1. LaRu2GeN (Cmcm): PBEsol Debye temperature derived from elastic moduli 374.1 K
2. Zr8Cu2FeNi (P422): r2SCAN crystal density 7.207 g/cm3, ⟨dNN⟩ 2.709 Å, lattice constant a 6.505 Å, c lattice constant 5.290 Å, average distance from Ni to its 10 nearest neighbors 2.765 Å, average distance from Fe to its 10 nearest neighbors 2.722 Å
3. La2AgAs(001) (Cmcm), 8.8 Å thin film: HSE06 calculated electronic band gap 0.00 eV
4. LaBrI2(001) (P21/m), 22.5 Å thin film: HSE06 calculated electronic band gap 3.60 eV
5. InAl2C(10-10) (P63/mmc), 8.1 Å thin film: HSE06 (remark: doubtful: the k-mesh, or the interpolation on it, may be too coarse) WF 3.74 eV
6. disilver trioxide (Fdd2): DD-PBE0 calculated maximum bandgap in the neighbourhood of the Fermi energy 1.345 eV, calculated HOMO-LUMO gap 1.345 eV
7. SrNiH6 (R-3m), neutral H vacancy, 32-atom cell: PBEsol (remark: doubtful) net spin magnetic moment per cell 0.335 Bohr magnetons, max. atomic spin moment ms 0.137 Bohr magnetons
8. AgCd2BSe4 (I-4): r2SCAN incompressibility 63 GPa
9. CCdTS (Pmn21), P incorporated on the S sublattice (P_S) (site 2 of 3), 12.5% P substitution: r2SCAN calculated maximum bandgap in the neighbourhood of the Fermi energy 0.324 eV, calculated HOMO-LUMO gap 0.000 eV; vs experimental value: undoped Cu2CdSnS4 (tetragonal, I-42m): band gap = 1.39 eV
10. HgZn2S2Se (P3m1), Mg incorporated on the Hg sublattice (Mg_Hg), sublattice concentration 1/4: HSE06 calculated maximum bandgap in the neighbourhood of the Fermi energy 1.993 eV, calculated HOMO-LUMO gap 1.993 eV
11. CuBi4Te7 (P-3m1), Sn incorporated on the Bi sublattice (Sn_Bi) (site 2 of 2), sublattice concentration 1/12: rVV10 electronic DOS in a window of about ±0.4 eV centered on the Fermi energy 0.539 states/eV per atom
12. AuZn5 (P-62m): vdW-DF2 electronic DOS in a window of about ±0.2 eV centered on the Fermi energy 0.179 states/eV per atom